{"compound": "baddeleyite-type HfO2", "system": "migration of the tungsten interstitial, path: the lowest for long-range travel along one line, charge +2", "method": "DFT-PBEsol", "remark": "a change of spin could lower the barrier; not checked against measurements", "barrier height for migration [eV]": 3.18}
{"compound": "180° domain boundary on (10-10) in wurtzite Al0.167Ga0.833N", "system": "the zigzag inversion boundary IDB*, one random arrangement of 216 sites", "method": "HSE06 on r2SCAN+rVV10 geometries", "remark": "not checked against measurements", "wall energy [mJ/m²]": 315, "mean barrier for sideways motion of the flat domain wall by one step [mJ/m²]": 560}
{"compound": "monoclinic (P21/c) Hf0.5Zr0.5O2 with Lu on 12.5% of the cation sites and compensating vacancies on 3.12% of the O sites", "system": "stress-free, one quasi-random Hf14Zr14Lu4O62 cell", "method": "DFT-HSE06", "remark": "not checked against measurements", "mean optical dielectric constant": 4.24}
{"compound": "amorphous multicomponent oxide with In, Ga and Zn cations in a mole ratio of 3:1:2", "system": "In atom (with a share of the trapped electrons; neighbours O at 2.03, 2.17 and 2.17 Å; nearest metal In at 2.67 Å; 4.28 Å from the defect) at interstitial H (charge -1; as a hydroxyl; nearest metals Zn at 2.5 Å, Ga at 2.6 Å, Zn at 2.6 Å, Zn at 2.6 Å and In at 2.7 Å)", "method": "DFT-r2SCAN", "remark": "such values missed their lab check, which had only other elements; a learned potential made the glass; it may ionize in a larger cell; metals trap two of the electrons, and in HSE06 such forms are almost never as stable as charge +1; includes a lasting rearrangement of the glass", "C_Q(¹¹⁵In) [MHz]": 419, "EFG tensor asymmetry": 0.61}
{"compound": "gaseous RuMe2", "system": "name: dimethylruthenium", "method": "binary-encounter-Bethe (BEB) theory on Hartree-Fock orbitals with an ωB97M-V threshold", "remark": "not checked against measurements; Hartree-Fock's electronic state may differ from DFT's", "total electron-impact ionization cross section at 50 eV [Å²]": 11.9, "total electron-impact ionization cross section at 70 eV [Å²]": 12.4, "total electron-impact ionization cross section at 100 eV [Å²]": 12.0, "total electron-impact ionization cross section at 200 eV [Å²]": 9.54, "total electron-impact ionization cross section at 500 eV [Å²]": 5.63, "total electron-impact ionization cross section at 1000 eV [Å²]": 3.42}
{"compound": "gaseous SiCl2(NMe2)", "system": "name: dichloro(dimethylamido)silicon", "method": "ωB97M-V without VV10//ωB97X-D3(BJ)", "dipole moment [D]": 2.92}
{"compound": "gaseous SnCl(OH)", "system": "name: chloro(hydroxo)tin", "method": "ωB97X-D3(BJ)", "zero-point energy E_ZP [eV]": 0.387}
{"compound": "F on O's site in amorphous In-Zn oxide (In:Zn = 1:1)", "system": "at an O site originally bonded to Zn at 1.92 Å, Zn at 1.96 Å, Zn at 2.04 Å, In at 2.21 Å", "method": "HISS", "remark": "a learned potential made the glass; not checked against measurements; one site in one model; includes a lasting rearrangement of the glass", "V_O filling energy per ½F2 (charge 0 vacant, +1 occupied, ε_F at the CBM, negative if energy is released) [eV]": -5.16, "V_O filling energy per ½F2 (charge +2 vacant, +1 occupied, ε_F at the CBM, negative if energy is released) [eV]": -4.74}
{"compound": "gaseous YHCl2", "system": "name: dichlorohydridoyttrium", "method": "PBE0-D3(BJ)//ωB97X-D3(BJ)", "remark": "not checked against measurements", "first vertical ionization energy [eV]": 9.98, "adiabatic ionization potential [eV]": 9.25, "vertical electron affinity [eV]": 1.21, "adiabatic electron affinity [eV]": 1.32, "vertical detachment energy of the anion [eV]": 1.48}
{"compound": "the gas-phase reaction MoCl4 + SiH4 → MoHCl3 + SiH3Cl", "method": "transition-state theory on r2SCAN-D4//PBE0-D3(BJ)", "remark": "not checked against measurements; oxidative addition wasn't searched", "log10 of the reaction frequency per molecule (s⁻¹) in 100 Pa of co-reactant at 200 °C": -7.1, "log10 of the reaction frequency per molecule (s⁻¹) in 100 Pa of co-reactant at 300 °C": -5.3, "log10 of the reaction frequency per molecule (s⁻¹) in 100 Pa of co-reactant at 400 °C": -3.9}
{"compound": "loss of one H atom from adsorbed AlHCl to the Co(0001) surface, leaving AlCl* and H*", "method": "rev-vdW-DF2", "remark": "this method missed its lab check; the saddle is mainly another motion than the bond's breaking", "forward activation barrier from the adsorbed reactant [eV]": 0.21}
{"compound": "the reaction Mo(C6H6)* → Mo(cyclo[CCHCHCHCHCH])* + H* on Si-terminated Mo3Si(110)", "method": "optB88-vdW//rev-vdW-DF2", "remark": "this method puts whole depositions too far uphill", "reaction energy at infinite separation of the adsorbed species [eV]": 0.63}
{"compound": "the first transition state in the aqueous cleavage of the Al-O bond of Al(OH)2(H2O)-OAl(OH)2(H2O) (a cluster model of Al2O3) by H3PO4", "system": "3 further explicit waters, etchant at 1 mol/L, a path on which the metal first binds the new group; at this point: Al-O forms", "method": "B3LYP-D4/C-PCM", "length of the Al–O bond to the leaving group [Å]": 1.789, "imaginary frequency magnitude [cm⁻¹]": 82, "length of the forming Al–O bond [Å]": 2.827, "angle between the forming bond and the leaving-group bond [deg]": 79}
{"compound": "monoclinic ZrO2", "space_group": "P21/c, monoclinic", "system": "substitutional magnesium on the zirconium site (MgZr), charge -1, spin 1/2, about C1 symmetry, nucleus: Zr with 7 O at 2.03 to 2.25 Å, 2.2 Å from the atom with the most spin", "method": "DD-PBE0 on HSE06 geometries", "remark": "this charge is never the stable one", "C_Q(⁹¹Zr) [MHz]": 16.0, "spin density integrated over the atom's Voronoi cell [electrons]": -0.013}
{"compound": "siloxane-bridged (0001) surface of α-quartz SiO2, initially bare, after substitution of 2 F for each of 4.9 O atoms per nm²", "system": "1.44 nm² cell", "method": "r2SCAN+rVV10", "remark": "a rebuilt layer, which a real surface needn't reach; from a provisional projection", "average ICOHP of the F-Si bonds for added F coordinated to 1 Si [eV]": -9.21, "ICOBI bond index of the F–Si bonds, averaged over added F with Si coordination number 1": 0.69}
{"compound": "gas-phase reaction InMe2(dmp) + HF → InMeF(dmp) + CH4", "system": "dmp: 3-dimethylaminopropyl", "method": "r2SCAN-D4//PBE0-D3(BJ)", "remark": "not checked against measurements; the barrier from the reactants' complex may be much higher", "one-step activation enthalpy at 298 K relative to the separated reactants [kJ/mol]": -5.2}